DFT results

compound	symmetry	system	functional	remark	conduction-band effective mass [mₑ]
CsZnBr3	P63/mmc	-	PBEsol	-	0.30
monoclinic Hf₂SSe₃	Pm, no. 6	freestanding sheet, layer number N = 1	r²SCAN+D3(BJ)	-	0.38
monoclinic Al₅Sb₂As₃	Cm, no. 8	-	PBEsol	-	0.33
MgSn5O6	Pm	-	LDA	-	0.36
rhombohedral indium aluminum oxide InAlO₃	R3c, no. 161	-	r2SCAN	-	0.31
Zn3CdO4	P-43m	-	r2SCAN	-	0.13
orthorhombic CdZn₃Se₂Te₂	Cmm2, no. 35	-	PBE+D3(BJ)	-	0.07
cubic Zr₄NiPd₃Sn₄ intermetallic	P-43m, no. 215	-	PBE	-	0.50
Rb2ZnNiCl6	P-3m1	-	PBEsol	doubtful	2.52
rhombohedral GeSb₂Se₄	R3m, no. 160	-	r²SCAN+rVV10	doubtful	0.18
hexagonal indium gallium selenide InGaSe₂	P6₃mc, no. 186	-	LDA	-	0.07
rhombohedral SnPS₃	R-3, no. 148	-	LDA	doubtful: differences from other cells or methods may come from unequal k-meshes, smearings or other settings	0.38
monoclinic W₂Te₃S	Cm, no. 8	-	r2SCAN	-	0.63
orthorhombic lithium tantalum niobium oxide Li₂TaNbO₆	Amm2, no. 38	-	LDA	doubtful	2.46
monoclinic tantalum niobium chloride TaNbCl₈	C2, no. 5	-	PBE+D3(BJ)	doubtful	2.26
tetragonal Sc₂BiO₄Br	P4/mmm, no. 123	-	PBE	-	0.87